Computed values

Q: What does PW6B95-D3(BJ)//ωB97X-D3(BJ) give for the gas-phase ligand-exchange reaction IrHF₅ + BH₃ → IrH₂F₄ + BH₂F (remark: not checked against measurements; a species has a lower, rearranged form; strong spin-orbit coupling is left out)?
A: The reaction enthalpy at 298 K is -291.3 kJ/mol.

Q: What does HISS give for Bi_Hf in HfSiO₄ (space group No. 141) (net spin 1 μB at charge 0 and 0 μB at charge -1) (remark: such values missed their lab check)?
A: The vertical emission energy if radiative (electron capture at charge 0) is 4.56 eV, the vertical photoionization energy (electron release from charge -1) is 6.67 eV, the vertical emission energy if radiative (hole capture at charge -1) is 1.54 eV and the vertical photoionization energy (hole release from charge 0) is 3.65 eV.